With PBEsol, we obtain for halite-structured Al₀.₆₇Sc₀.₃₃N with a cation-site Zn occupancy of 2.08% and an anion-site O occupancy of 2.08% (stress-free, one quasi-random Al31Sc16ZnN47O cell) (remark: not checked against measurements) a lattice parameter a of 4.216 Å.

Calculations on an ordered monolayer of the carboxylic acid C7HF5O2 (R-COOH → RCOO* + ½ H2, R = pentafluorophenyl) on unmodified tantalum (110) (3.72 molecules per nm², 2 per cell) with r2SCAN+rVV10 on rev-vdW-DF2 geometries (remark: not checked against measurements; a carboxylate has bent over, and binds through its carbon too) yield a reaction energy per molecule relative to the uncoated surface and gas-phase molecules (negative = favorable) of -4.25 eV.

Calculations on substitutional Rh on the Hf site (Rh_Hf) in ordered Hf₀.₅Zr₀.₅O₂ in Pc (net spin 0 μB at charge -1 and 1 μB at charge -2) with HSE06 + one-dimensional multiphonon theory (remark: from an extrapolated curve; depends on where the coupling is taken; such values missed their lab check badly, and real capture can be far faster) yield a direct multiphonon electron capture cross-section at 300 K, charge state -1 of 3.6e-17 cm², a direct multiphonon electron capture cross-section at 150 K, charge state -1 of 7.9e-18 cm², a direct multiphonon electron capture cross-section at 450 K, charge state -1 of 7.7e-17 cm², a Cn (300 K, direct multiphonon capture, defect charge q = -1 before capture) of 3.1e-10 cm³/s and an activation energy of the electron capture cross-section near 300 K, charge state -1 of 0.05 eV.

With r²SCAN, we obtain for O1 Zn1 in P6₃mc (wurtzite structure, under a constant hydrostatic tension of 2 GPa, in shear on (0001) along [1-100], other stresses relaxed, stress and strain counted from the hydrostatic state) a smallest zinc–oxygen separation at maximum stress between atoms that were neighbours at zero strain of 1.96 Å and a longest Zn-O distance at maximum stress among pairs that are neighbours in the undeformed lattice of 2.07 Å.

Calculations on the α-MoO₃(010)-supported W_6 cluster (bare support) (unreacted with the surface) with HSE06+D3(BJ)//r2SCAN+rVV10 (remark: the same calculation in r2SCAN+rVV10 missed its lab check; may include a change of the surface itself; an atom lies within the surface; rests on an intact structure that is metastable against reacting with the surface; the program warned about an electronic state; the flat form may be barely stable, or a saddle; the flat form isn't level) yield a relative energy of the upright or heaped isomer with respect to the flat-lying isomer of -2.98 eV.

With r²SCAN, we obtain for B1 P1 in F-43m (in tension along [111], other stresses relaxed) a relative change in volume ΔV/V0 under 1% tensile strain of 0.8 %, a relative change in volume ΔV/V0 under 2.5% tensile strain of 2.1 %, a relative change in volume ΔV/V0 under 5% tensile strain of 4.3 %, a relative change in volume ΔV/V0 under 7.5% tensile strain of 6.6 %, a relative change in volume ΔV/V0 under 10% tensile strain of 8.9 % and a relative change in volume ΔV/V0 under 12.5% tensile strain of 11.3 %.

Calculations on the reaction Ir(C2H4)2(acac)(g) → Ir(s) + 13/4 C2H4(g) + 2 CO(g) + 1/2 CH4(g) (acac: acetylacetonate) with rev-vdW-DF2 (remark: this method missed its lab check, putting depositions too far uphill) yield an electronic energy of reaction of 2.64 eV, a reaction Gibbs energy at 200 °C with all gaseous species at partial pressures of 1 bar of -1.31 eV, a reaction Gibbs energy at 300 °C with all gaseous species at partial pressures of 1 bar of -2.05 eV and a reaction Gibbs energy at 400 °C with all gaseous species at partial pressures of 1 bar of -2.78 eV.

Calculations on a suspended 0.87 nm diameter [110]-oriented nanowire of Co in Fm-3m (14 atoms per repeat) with RPBE on rescaled PBEsol geometries (remark: this method missed its lab check on elements' work functions) yield a work function of 4.29 eV.

Calculations on a Si interstitial (Siᵢ) in ordered Mg₀.₂₅Zn₀.₇₅Se in P-43m (an ordered alloy) with r2SCAN with HSE06 band edges (remark: a lower state may be missing; the guest may have taken a host atom's site; an unsure finite-size correction; the host's gap may be too narrow) yield a (4+/2+) CTL above the VBM of 0.74 eV and a (4+/2+) CTL below the CBM of 1.90 eV.

With one-shot HSE06 on r2SCAN+rVV10 orbitals and geometries, we obtain for a free-standing (101) film of 8 cation layers cut from polar orthorhombic (Pca21) HfO2 (polar axis c, at +1.5% biaxial strain, with 1 × (OH⁻ added on the positive face and H⁺ added on the negative face) per 37 Å² cell) (remark: not checked against measurements; the bare film is only metastable) a reaction energy relative to the bare film per pair of charges added to the surfaces, with uptake of H₂O (negative if favorable) of -2.736 eV.

Calculations on a C atom (bonded to 3 H and O; C-O 1.44 Å; one of 2 alike) of intact adsorbed SiPh(OMe)3 on dried a-SiO₂ with strained, exposed Si atoms and 1.4 free OH groups per nm² (coverage 0.69 per nm²) with PBEsol ΔSCF on r2SCAN+rVV10 geometries (remark: not checked against measurements; one small patch, and a learned potential made the glass; the surface is metastable, as it has a lower form; at best metastable, as a reacted form is lower) yield a C 1s XPS binding-energy shift relative to C bonded to 3 H and O in gas-phase PTMS (phenyltrimethoxysilane) of 0.12 eV.

Calculations on Si on C's site next to interstitial C in C in Fd-3m (in its lowest form at each charge) with HSE06 yield a lowest principal value of the force dipole tensor at defect charge q = -2, Fermi level at the top of the valence band (positive when it dilates the crystal) of 29.5 eV, a middle eigenvalue of the elastic dipole tensor, charge state -2, EF at the valence band maximum (positive for lattice expansion) of 40.3 eV and a most positive principal value of the elastic dipole tensor for charge state -2, Fermi level pinned at the VBM (positive for an expansive defect) of 98.2 eV.

Calculations on a Zn atom (bonded to 4 O; 3.28 Å from the defect) at interstitial H (charge -1; as H on metal; nearest metals Zn at 1.6 Å, Zn at 1.7 Å, In at 2.8 Å, Zn at 2.8 Å and Zn at 3.3 Å) in amorphous In-Zn mixed oxide with a molar In-to-Zn ratio of 1:2 with LAK on r2SCAN geometries (remark: such values missed their lab check; a learned potential made the glass; usually not the lowest form at this charge) yield a ⁶⁷Zn quadrupole coupling C_Q (eQV_zz/h) of -22.5 MHz.

With r2SCAN+rVV10, we obtain for the removal of one surface atom as RhBr2(g) on rhodium (111) surface, bare before adsorption, with 12.1 × 10¹⁴ Br atoms/cm² adsorbed (0.75 nm² cell) (remark: not checked against measurements; a rebuilt layer, which a real surface needn't reach; an upper bound; r2SCAN+rVV10's magnetism here may be an artefact) a ΔE_removal at the most favorable site found, with any ligands drawn from the surface of 3.00 eV.

With r2SCAN+rVV10, we obtain for CF₂ on GaN(10-10) with every top Ga capped by one OH and every top N capped by one H (coverage 1.01 per nm², intact) (remark: not checked against measurements; at best metastable, as a reacted form is lower in r2SCAN+rVV10; a bond of the surface opens) an E_slab+ads − E_slab − E_ads,free of -1.17 eV.

With r2SCAN-D4/SMD//B3LYP-D4 with no outer waters, we obtain for the aqueous conversion of [Cu(NO3)(OH)(H2O)4] (octahedral, doublet, ligand bound by 1 O) to [Cu(NO3)(OH)(H2O)2] (square planar, doublet, ligand bound by 1 O) (balanced by liquid water; ligand, in any protonation state: nitrate) (remark: not checked against measurements) a ΔG° at 25 °C of -3.7 kJ/mol.

Calculations on the reaction 1/2 Cl2(g) → Cl(surface) on Si(111) slab with Cl surface coverage of 15.6 atoms per square nanometre, built from the bare (2×2) surface with adatoms and rest atoms (1.53 nm² cell) with HSE06//r2SCAN+rVV10 (remark: r2SCAN+rVV10 missed its lab check on metals; a rebuilt layer, which a real surface needn't reach) yield an average ΔE of reaction over the coverage range from zero to the present coverage of -1.85 eV and a mean ΔE_rxn from 11.7 nm⁻² up to this coverage of -0.86 eV.

With r²SCAN, we obtain for an O atom (bonded to 2 In and 2 Ga; to 1 In and 2 Ga without the defect; 3.36 Å from the defect) at an O vacancy (charge +2; the missing O was bonded to 2 In and 1 Ga; nearest metals In at 2.1 Å, In at 2.7 Å, Ga at 3.0 Å, Ga at 3.0 Å and Ga at 3.2 Å) in amorphous In-Ga mixed oxide with a molar In-to-Ga ratio of 1:1 (remark: such values missed their lab check; a learned potential made the glass; includes a lasting rearrangement of the glass; the sign means little, as η is near 1) a nuclear quadrupole coupling constant C_Q of ¹⁷O of 2.65 MHz and a η (EFG) of 0.96.

Calculations on SiH₃ on Si-terminated IrSi(011) (cell axes b < a < c) pre-covered with 8.9 Cl/nm² (1.57 nm² cell) with RPBE//rev-vdW-DF2 (remark: the same calculation in rev-vdW-DF2 missed its lab check on clean surfaces) yield a ΔE_form (ref. SiH₄(g) and H₂(g)) of -0.20 eV.

With PBEsol on rescaled r2SCAN geometries, we obtain for a suspended 0.63 nm diameter [001]-oriented nanowire of Pt2 Si1 in I4/mmm (12 atoms per repeat, as Pt8Si4) an electronic density of states at the Fermi energy, N(EF) of 0.788 states/(eV atom).

Calculations on interstitial H near the interface of HfO2 on Ge(001) (0.2 Å into the amorphous HfO2 from interface 1, the upper (001) face of Ge against HfO2, bonded to 1 O at charge +1, bonded to 1 O at charge -1) with HSE06 (remark: one site in one model; the H stays a proton, with its electrons on the stack's own atoms) yield a total spin magnetization in charge state 0 of 1 μB, a nearest-neighbor distance of the H atom, to O, charge state 0 of 0.965 Å, an IAO charge on the hydrogen atom (q = 0) of 0.39 e and a maximum on-site spin moment from Hirshfeld partitioning, on Ge, charge state 0 of 0.21 μB.

With r²SCAN, we obtain for an In atom (bonded to 6 O; 3.92 Å from the defect) at an O vacancy holding one H (charge -1; as H on metal; the missing O was bonded to 1 In, 1 Ga and 2 Zn; nearest metals Zn at 1.8 Å, Zn at 1.9 Å, Ga at 2.1 Å, In at 2.4 Å and In at 3.4 Å) in amorphous In-Ga-Zn oxide (In:Ga:Zn = 2:3:1) (remark: such values missed their lab check, which had only other elements; a learned potential made the glass; metals trap two of the electrons, and in HSE06 such forms are almost never as stable as charge +1; the sign means little, as η is near 1) a quadrupole coupling constant C_Q of ¹¹⁵In of -286 MHz and a η (EFG) of 0.90.

With RPBE//rev-vdW-DF2, we obtain for chlorine loss from adsorbed SiCl₄ (SiCl₄* → SiCl₃* + Cl*) on the Si-terminated C54-TiSi₂(111) slab carrying 3.7 preadsorbed CH₃CH(CH₃)O/nm² (1.36 nm² cell) (remark: the surface itself rearranges; the barrier may be too low, as DFT didn't follow the whole path) an ETS relative to the gas-phase reactant of 1.32 eV.

Calculations on a regular Hf-O bond near the interface of HfO2/nitrided SiO2 on Si(001) (1.1 Å into the amorphous SiO2 from interface 2, the first interface of SiO2 with HfO2, total charge 0, reaction: Hf-O + HF → Hf-F + H-O) with RPBE + transition-state theory with a kT/h prefactor (remark: one path at one site in one model; may include a change elsewhere in the stack; no saddle lies above both ends; not checked against measurements) yield a base-10 logarithm of the zero-point-corrected forward rate in s⁻¹ at 125 °C of -12.6 and a base-10 logarithm of the zero-point-corrected forward rate in s⁻¹ at 400 °C of -1.9.